Computed values

We ran PET-MAD-S 1.6 (machine-learned potential) on the (10-10) surface of Zr4CN3 (P-3m1) (13.8 Å film) and found that its surface formation energy is 2.4 J/m². We ran PET-OMAD-S (machine-learned potential) on hexagonal Pd7Pt2 (10-10) (P-62m, No. 189) (film 6.6 angstroms in thickness) and found that its surface formation energy is 1.6 J/m². We ran r²SCAN+rVV10 on Hf substituting for Sb (site 2 of 2) in GeSb2Te4 (R3m) (1 in 8) and found that its calculated maximum gap around the Fermi energy is 0.377 eV and its calculated occupied-unoccupied gap is 0.000 eV. We ran r2SCAN on Au18Cu17Ag (R3m) and found that its density of states within about 0.4 eV of the Fermi energy is 0.300 states/eV per atom. We ran revTPSS on pyrite-type GeN2 (001) (Pa-3, No. 205) (film 7.0 angstroms in thickness) and found that its ionization energy is 4.9 eV. We ran r2SCAN on monoclinic AsBi2Ca4O12P (Cm, No. 8) and found that its heat of formation is -2.5 eV per atom. When a (001)-oriented slab of CrRh2 (film thickness ~11 Å) is calculated with PBEsol, the density of states within about 0.2 eV of the Fermi energy is 1.168 states/eV per atom, the spin polarization ratio near the Fermi energy is 39.36 % and the highest spin moment of any atom is 2.679 μ_B. When the (001) surface of TaV2Si6 (C222) (6.4 Å film) is calculated with r2SCAN, the surface formation energy is 2.3 J/m². When a Ca dopant on a K site in tetragonal KNbO4Rb2 (I-42m, No. 121) (substitution level 1/4) is calculated with HSE06 (remark: doubtful), the net spin magnetisation per cell is 0.500 μ_B and the highest spin moment of any atom is 0.051 μ_B. When monoclinic ordered CdS0.75Te0.25 (010) (Cm, No. 8) (film 8.5 angstroms in thickness) is calculated with PBEsol, the EA is 4.1 eV. When tetragonal Ca4Sr3Zn (110) (P4/mmm, No. 123) (film 11.0 angstroms in thickness) is calculated with r2SCAN, the mean nearest-neighbour (NN) spacing is 3.650 Å, the slab thickness d between the centres of the outermost atoms is 8.997 Å and the shortest interatomic contact is 3.080 Å. We ran PBEsol on tetragonal InNTiY2 (P4/mmm, No. 123) and found that its elastic stiffness constant C13 is 72.96 GPa, its elastic stiffness constant C33 is 231.4 GPa, its elastic stiffness constant C44 is 75.95 GPa, its highest spin moment of any atom is 0.555 μ_B and its Poisson's ratio ν_H in the Hill approximation is 0.233.